Computed values

a CuInP2S6-type monolayer of CuSbP2S6 (relaxed from a polar start, dipole pointing up) was studied in r2SCAN+rVV10 (remark: not checked against measurements; another form is lower than the polar one), where its top of the valence band at 0.53 of the distance from Γ to M referred to the vacuum level above equals -5.788 eV and its K-point conduction-band minimum (CBM) measured from the upper-surface vacuum level equals -3.813 eV.
Within r2SCAN+rVV10, a single W adatom on Cu(100) with a quarter monolayer of S (remark: the adatom is metastable, as it's lower once it enters or rearranges the surface; the added element's arrangement is assumed) is found to have a nearest-neighbour distance to S at the preferred adsorption site of 2.24 Å, a vertical adatom height in the most favourable adsorption site, referenced to the clean surface's outermost atom of 0.17 Å, a q_Bader at the most stable adsorption site of 1.15 e and an abs(ms) of the adatom from Hirshfeld partitioning, lowest-energy adsorption site of 0.00 μB.
Ti on Mg's site next to a vacancy of Mg in MgO (Fm-3m) (in its lowest form at each charge) was studied in r²SCAN (remark: not checked against measurements), where its double acceptor level (−1/−2) above Ev equals 5.13 eV, its ∂(ε(-1/-2) − E_VBM)/∂P equals 29 meV/GPa and its d[EC − ε(-1/-2)]/dP equals 32 meV/GPa.
Within HSE06 on r2SCAN geometries, a Ga atom (bonded to 5 O; 3.90 Å from the defect) at an O vacancy (charge 0; the missing O was bonded to 3 In; nearest metals In at 1.7 Å, In at 2.0 Å, In at 2.2 Å, In at 3.2 Å and In at 3.3 Å) in amorphous In-Ga oxide (In:Ga = 2:1) (remark: such values missed their lab check; a learned potential made the glass) is found to have a ⁷¹Ga quadrupole coupling constant (C_Q) of -8.3 MHz.